We ran r2SCAN+U shifted to the HSE06 gap on SrV4O8 [C2/m] and found that its refractive index at 589 nm (along b) is 2.00, its refractive index at 589 nm (perpendicular to the ab plane) is 1.92 and its refractive index at 589 nm (along a) is 3.36.

When Cs2Zn3Se4 [Ibam] is calculated with r2SCAN+rVV10 shifted to the HSE06 gap, the refractive index at 589 nm (along a) is 2.39, the refractive index at 589 nm (along b) is 2.38 and the refractive index at 589 nm (along c) is 2.31.

We ran r2SCAN+U shifted to the HSE06 gap on UTa3O10 [Fddd] and found that its refractive index at 589 nm (along a) is 2.09, its refractive index at 589 nm (along b) is 2.08 and its refractive index at 589 nm (along c) is 2.20.

We ran r2SCAN+rVV10 shifted to the HSE06 gap on C20H40N4P2 [P-1] and found that its refractive index at 589 nm (at 21° from a) is 1.67, its refractive index at 589 nm (at 19° from b) is 1.73 and its refractive index at 589 nm (at 34° from c) is 1.77.

We ran r2SCAN+rVV10 shifted to the HSE06 gap on RbKMg2Sb2 [P4mm] and found that its refractive index at 589 nm (across c) is 3.25 and its refractive index at 589 nm (along c) is 3.04.

When Cs2LiScSb2 [Ibam] is calculated with r2SCAN+rVV10 shifted to the HSE06 gap, the refractive index at 589 nm (along a) is 3.18, the refractive index at 589 nm (along b) is 2.94 and the refractive index at 589 nm (along c) is 3.32.

When La(SeO3)F [P21/m] is calculated with r2SCAN shifted to the HSE06 gap, the refractive index at 589 nm (nearly perpendicular to the bc plane) is 1.60, the refractive index at 589 nm (along b) is 1.73 and the refractive index at 589 nm (at 10° from c) is 1.77.

When Tl2CdGeBr6 [R3] is calculated with r2SCAN+rVV10 shifted to the HSE06 gap, the refractive index at 589 nm (across c) is 2.45 and the refractive index at 589 nm (along c) is 2.40.

When C4H8CdCl2N8 [P21/c] is calculated with r2SCAN+rVV10 shifted to the HSE06 gap, the refractive index at 589 nm (at 27° from a) is 1.59, the refractive index at 589 nm (along b) is 1.76 and the refractive index at 589 nm (at 17° from c) is 2.00.

We ran r2SCAN+rVV10 shifted to the HSE06 gap on C12H16OSe2 [P-1] and found that its refractive index at 589 nm (at 35° from c) is 1.76, its refractive index at 589 nm (at 55° from b) is 1.86 and its refractive index at 589 nm (at 42° from a) is 2.01.

We ran r2SCAN shifted to the HSE06 gap on NaAg2Be2F7 [R32] and found that its refractive index at 589 nm (across c) is 1.55 and its refractive index at 589 nm (along c) is 1.52.

When K3InNp2O9 [P-3m1] is calculated with r2SCAN shifted to the HSE06 gap, the refractive index at 589 nm (across c) is 2.18 and the refractive index at 589 nm (along c) is 2.19.

We ran r2SCAN shifted to the HSE06 gap+SOC on Bi3InSe6 [Cmc21] and found that its refractive index at 589 nm (along a) is 4.32, its refractive index at 589 nm (along b) is 4.19 and its refractive index at 589 nm (along c) is 4.38.

When C12H8CuN8NiO4 [C2/c] is calculated with r2SCAN+rVV10 shifted to the HSE06 gap, the refractive index at 589 nm (at 47° from a) is 1.53, the refractive index at 589 nm (at 31° from c) is 1.82 and the refractive index at 589 nm (along b) is 1.91.

When PtAuF6 [P-1] is calculated with r2SCAN shifted to the HSE06 gap, the refractive index at 589 nm (at 56° from a) is 1.93, the refractive index at 589 nm (at 37° from b) is 2.03 and the refractive index at 589 nm (at 14° from c) is 2.16.

When BaCoN3 [C2/m] is calculated with r2SCAN shifted to the HSE06 gap, the refractive index at 589 nm (along b) is 2.14, the refractive index at 589 nm (at 22° from a) is 3.08 and the refractive index at 589 nm (at 33° from c) is 3.76.

We ran r2SCAN+rVV10 shifted to the HSE06 gap on C12H23PSe [P-1] and found that its refractive index at 589 nm (at 28° from c) is 1.72, its refractive index at 589 nm (at 24° from b) is 1.74 and its refractive index at 589 nm (at 27° from a) is 1.83.

We ran r2SCAN shifted to the HSE06 gap on Ra2PbO4 [I4/mmm] and found that its refractive index at 589 nm (across c) is 2.20 and its refractive index at 589 nm (along c) is 2.31.

When Tl3Mg2SnCl9 [P-3m1] is calculated with r2SCAN shifted to the HSE06 gap+SOC, the refractive index at 589 nm (across c) is 2.03 and the refractive index at 589 nm (along c) is 2.04.

When PbTiF6 [R-3m] is calculated with r2SCAN shifted to the HSE06 gap, the refractive index at 589 nm (across c) is 1.76 and the refractive index at 589 nm (along c) is 1.80.

When CuF2 [Cmmm] is calculated with r2SCAN shifted to the HSE06 gap, the refractive index at 589 nm (along a) is 1.78, the refractive index at 589 nm (along b) is 1.49 and the refractive index at 589 nm (along c) is 1.80.

We ran r2SCAN+rVV10 shifted to the HSE06 gap on NaPb2GaBr6 [R3] and found that its refractive index at 589 nm (across c) is 2.24 and its refractive index at 589 nm (along c) is 2.23.

We ran r2SCAN shifted to the HSE06 gap on La3InCrS7 [P1] and found that its refractive index at 589 nm (at 52° from c) is 2.55, its refractive index at 589 nm (at 16° from b) is 2.57 and its refractive index at 589 nm (at 29° from a) is 2.67.

We ran r2SCAN shifted to the HSE06 gap on Mn3S4 [P-1] and found that its refractive index at 589 nm (at 51° from c) is 2.61, its refractive index at 589 nm (at 18° from b) is 3.07 and its refractive index at 589 nm (at 39° from a) is 3.04.